DFT results

## PbCO₂Cl [C2/m]
DFT-r2SCAN results
ε_s: 31.8

## Cd2AlBiO6 [R3]
MACE-MPA-0 (machine-learned potential) results
bulk modulus: 127 GPa